DFT results

amorphous In-Ga oxide (In:Ga = 2:1), In atom (neighbours O at 2.08, 2.12, 2.17, 2.20, 2.21 and 2.62 Å; nearest metal Ga at 3.13 Å; 2.52 Å from the defect) at an O vacancy (charge +2; the missing O was bonded to 3 In and 1 Ga; nearest metals In at 2.4 Å, Ga at 2.5 Å, In at 2.5 Å, In at 2.6 Å and Ga at 3.3 Å) | HSE06 ΔSCF on r2SCAN geometries (remark: not checked against measurements; a learned potential made the glass; includes a lasting rearrangement of the glass; without the cell's charged background, about 0.2 eV higher per unit of positive charge) | In 3d chemical shift in binding energy, referenced to the average of all In sites in the defect-free film 0.06 eV